## perovskite LaPdO3, r2SCAN-optimized geometry with lattice parameters c < a < b
r2SCAN + spin-orbit coupling results
average Fermi velocity: 4.23 ×10⁵ m/s

## Ti3Rh5 (Pbam), r2SCAN-optimized geometry with lattice parameters c < a < b
PBEsol results
average Fermi velocity: 3.45 ×10⁵ m/s

## divanadium phosphide (Pnma), r²SCAN meta-GGA geometry, axes labelled c, a, b from longest to shortest
HSE06 results
average Fermi velocity: 4.39 ×10⁵ m/s

## rutile niobium(IV) oxide (P4_2/mnm), at the r2SCAN equilibrium geometry
LAK results
remark: the lattice has imaginary phonons at 295 K in one or more functionals
average Fermi velocity: 4.88 ×10⁵ m/s